DFT results

compound  space group  system  functional  remark  result
Sn<sub>4</sub>S<sub>5</sub>TeSe<sub>2</sub>  Cm, monoclinic  neutral V<sub>S</sub> center (site 4 of 4), 24-atom simulation cell  r2SCAN  -  D(E) averaged from about 0.4 eV below to about 0.4 eV above E<sub>F</sub> 0.104 states/eV per atom
HfNbS<sub>4</sub>  P-3m1, trigonal  N<sub>S</sub> center (next to 3 Hf), N doping level: 25%  PBE  -  D(E) averaged from about 0.4 eV below to about 0.4 eV above E<sub>F</sub> 0.578 states/eV per atom
LaRu<sub>3</sub>Si<sub>2</sub>  P6/mmm, hexagonal  -  PBE  doubtful: the average over energy may be far from the value at the Fermi level itself, and can even change the other way  D(E) averaged from about 0.4 eV below to about 0.4 eV above E<sub>F</sub> 0.857 states/eV per atom
Si<sub>3</sub>CGe<sub>2</sub>  P3m1, trigonal  neutral C<sub>i</sub> center, 24-atom simulation cell  PBEsol  -  D(E) averaged from about 0.4 eV below to about 0.4 eV above E<sub>F</sub> 0.227 states/eV per atom
LuNbSe<sub>4</sub>  P-6m2, hexagonal  -1% biaxial strain in the (0001) plane  vdW-DF-cx  doubtful  D(E) averaged from about 0.4 eV below to about 0.4 eV above E<sub>F</sub> 0.765 states/eV per atom
Cd<sub>3</sub>S<sub>2</sub>Se  I4/mmm, tetragonal  As<sub>S</sub> center, As doping level: 10%  r2SCAN  doubtful  D(E) averaged from about 0.4 eV below to about 0.4 eV above E<sub>F</sub> 0.183 states/eV per atom
Si<sub>7</sub>CGe<sub>6</sub>  P1, triclinic  neutral V<sub>Ge</sub> center (site 2 of 6), 28-atom simulation cell  PBEsol  -  D(E) averaged from about 0.4 eV below to about 0.4 eV above E<sub>F</sub> 0.195 states/eV per atom
HfTi<sub>3</sub>  Imm2, orthorhombic  -  PBE  -  D(E) averaged from about 0.4 eV below to about 0.4 eV above E<sub>F</sub> 1.177 states/eV per atom
Ni<sub>3</sub>Sn  P6<sub>3</sub>/mmc, hexagonal  Al<sub>Sn</sub> center, substituted fraction x = 1/6  PBEsol  -  D(E) averaged from about 0.4 eV below to about 0.4 eV above E<sub>F</sub> 0.758 states/eV per atom
TiBr3  -  sheet  WC  doubtful  D(E) averaged from about 0.4 eV below to about 0.4 eV above E<sub>F</sub> 0.678 states/eV per atom; electron spin polarization in an energy window around E<sub>F</sub> 93.35 %
GeSi<sub>4</sub>C<sub>4</sub>Sn  Cm, monoclinic  -  PBE  -  D(E) averaged from about 0.4 eV below to about 0.4 eV above E<sub>F</sub> 0.104 states/eV per atom
FeNi<sub>6</sub>In  P4/mmm, tetragonal  Co<sub>Ni</sub> center (next to 4 In and 8 Ni), Co doping level: 16.7%  vdW-DF2  -  D(E) averaged from about 0.4 eV below to about 0.4 eV above E<sub>F</sub> 0.905 states/eV per atom; electron spin polarization in an energy window around E<sub>F</sub> -50.10 %; net spin magnetisation per cell 6.297 Bohr magnetons; maximum local spin moment 2.738 Bohr magnetons
MnCoFe<sub>4</sub>O<sub>8</sub>  F-43m, cubic  -  PBEsol  -  D(E) averaged from about 0.4 eV below to about 0.4 eV above E<sub>F</sub> 0.793 states/eV per atom; electron spin polarization in an energy window around E<sub>F</sub> -84.26 %; maximum local spin moment 3.947 Bohr magnetons
TiSnS<sub>2</sub>Te<sub>2</sub>  P3m1, trigonal  neutral S<sub>i</sub> center, 24-atom simulation cell  PBE+D3(BJ)  doubtful  D(E) averaged from about 0.4 eV below to about 0.4 eV above E<sub>F</sub> 0.515 states/eV per atom
Pd<sub>4</sub>Si<sub>3</sub>Ge  Pm, monoclinic  -  PBEsol  -  D(E) averaged from about 0.4 eV below to about 0.4 eV above E<sub>F</sub> 0.263 states/eV per atom; mixing enthalpy with respect to Pnma PdGe and Pnma PdSi 4.196 meV atom⁻¹
BaIr2P2  I4/mmm  -  r2SCAN  -  D(E) averaged from about 0.4 eV below to about 0.4 eV above E<sub>F</sub> 0.438 states/eV per atom
Sn<sub>7</sub>Ge  P-43m, cubic  P<sub>Ge</sub> center, substituted fraction x = 1/4  r2SCAN  -  D(E) averaged from about 0.4 eV below to about 0.4 eV above E<sub>F</sub> 0.124 states/eV per atom
GaAl3  Cmmm  -  PBE  -  D(E) averaged from about 0.4 eV below to about 0.4 eV above E<sub>F</sub> 0.392 states/eV per atom
yttrium dialuminide  Fd-3m, cubic  -  r2SCAN+D3(BJ)-ATM  doubtful: the average over energy may be far from the value at the Fermi level itself, and can even change the other way  D(E) averaged from about 0.4 eV below to about 0.4 eV above E<sub>F</sub> 0.451 states/eV per atom
RhCo  P-6m2, hexagonal  Ru<sub>Co</sub> center, substituted fraction x = 1/18  PBEsol  -  D(E) averaged from about 0.4 eV below to about 0.4 eV above E<sub>F</sub> 1.252 states/eV per atom; electron spin polarization in an energy window around E<sub>F</sub> -4.88 %; net spin magnetisation per cell 38.55 Bohr magnetons; maximum local spin moment 1.951 Bohr magnetons
Zr<sub>2</sub>S<sub>3</sub>Te  P3m1, trigonal  Cl<sub>S</sub> center (site 1 of 3), 1 in every 12, with +3% equibiaxial strain parallel to (0001) in the ordered crystal's frame  optB86b-vdW  doubtful: the average over energy may be far from the value at the Fermi level itself, and can even change the other way  D(E) averaged from about 0.4 eV below to about 0.4 eV above E<sub>F</sub> 0.501 states/eV per atom
ZrTiNbN<sub>3</sub>  Imm2, orthorhombic  neutral V<sub>Ti</sub> center, 30-atom simulation cell  r2SCAN  -  D(E) averaged from about 0.4 eV below to about 0.4 eV above E<sub>F</sub> 0.376 states/eV per atom
InSn<sub>3</sub>  I4/mmm, tetragonal  -  r2SCAN  -  D(E) averaged from about 0.4 eV below to about 0.4 eV above E<sub>F</sub> 0.449 states/eV per atom; largest normal-mode wavenumber at the simulation cell's Brillouin-zone center 105.3 cm^-1
TaVC  P-3m1, trigonal  -  r2SCAN  -  D(E) averaged from about 0.4 eV below to about 0.4 eV above E<sub>F</sub> 0.402 states/eV per atom
Sn<sub>2</sub>S<sub>3</sub>Te  P3m1, trigonal  Cl<sub>S</sub> center (site 2 of 3), substituted fraction x = 1/12  rev-vdW-DF2  -  D(E) averaged from about 0.4 eV below to about 0.4 eV above E<sub>F</sub> 0.425 states/eV per atom
Li<sub>3</sub>Ag<sub>5</sub>  P3m1, trigonal  -  PBEsol  -  D(E) averaged from about 0.4 eV below to about 0.4 eV above E<sub>F</sub> 0.317 states/eV per atom
Nb<sub>2</sub>W<sub>3</sub>Mo<sub>2</sub>  Fmm2, orthorhombic  Ta<sub>Mo</sub> center (site 1 of 2), Ta doping level: 25%  PBE  -  D(E) averaged from about 0.4 eV below to about 0.4 eV above E<sub>F</sub> 0.598 states/eV per atom
HfZr<sub>3</sub>Si<sub>3</sub>Ge  Pm, monoclinic  -  r2SCAN  -  D(E) averaged from about 0.4 eV below to about 0.4 eV above E<sub>F</sub> 0.281 states/eV per atom
Ba<sub>2</sub>TiTaO<sub>6</sub>  P4/mmm, tetragonal  -  PBEsol  -  D(E) averaged from about 0.4 eV below to about 0.4 eV above E<sub>F</sub> 0.219 states/eV per atom
Ru  Fm-3m  -  PBE  -  D(E) averaged from about 0.4 eV below to about 0.4 eV above E<sub>F</sub> 1.082 states/eV per atom
niobium disilicide  P3<sub>2</sub>12, trigonal  neutral V<sub>Nb</sub> center, 27-atom simulation cell  r2SCAN  doubtful: the average over energy may be far from the value at the Fermi level itself, and can even change the other way  D(E) averaged from about 0.4 eV below to about 0.4 eV above E<sub>F</sub> 0.307 states/eV per atom
Al<sub>4</sub>HfZrC<sub>5</sub>  R3m, rhombohedral  neutral Hf<sub>Al</sub> center (site 2 of 4), 33-atom simulation cell  PBE  -  D(E) averaged from about 0.4 eV below to about 0.4 eV above E<sub>F</sub> 0.114 states/eV per atom